DFT results

Within LDA, ordered BaZr0.5Ti0.5O3 (space group Amm2) (+2.25% shear strain between [010] and [100]) is found to have a ΔE vs. the undeformed cell of 2.173 meV atom⁻¹ and a shear stress τ of 2.278 GPa.